With DFT (r2SCAN), we obtain for Y6Pt2Se3S (C2/m) a S 3p orbital occupancy per atom of 4.7 and an occupied S 3p band center relative to the Fermi level of -4.86 eV.
Calculations on Sn3Pt4MgLa2 (P-4m2, No. 115) with DFT (r2SCAN) yield an ε2 at 0.5 eV excluding the intraband (Drude) term of 87, an ε2 at 0.75 eV excluding the intraband (Drude) term of 49, an ε2 at 1 eV excluding the intraband (Drude) term of 23, an ε2 at 1.25 eV excluding the intraband (Drude) term of 17, an ε2 at 1.5 eV excluding the intraband (Drude) term of 16 and an ε2 at 2 eV excluding the intraband (Drude) term of 12.
With r²SCAN+rVV10 shifted to the HSE06 gap, we obtain for PuCaNa2Cl8 (P2/m, No. 10) an index of refraction at 589 nm for light polarized 44° from the c-axis of 1.82, a refractive index along the b axis at 589 nm of 1.87 and an index of refraction at 589 nm along a principal axis tilted 45° from a of 1.90.
Calculations on Mg4AuIn (Pmmm) with DFT (r2SCAN) yield a formation enthalpy of -0.2 eV atom⁻¹.